Calculated properties

| Formula | Space group | Case | Theory | Average surface energy [J m⁻²] | Mean tensile surface stress averaged over in-plane directions [N/m] |
|---|---|---|---|---|---|
| Ta5Nb4Fe | P4/mmm | (100) surface, ending in 5 Ta over Nb4Fe and, on the other side, ending in Nb4Fe over 5 Ta | r2SCAN | 2.62 | 1.1 |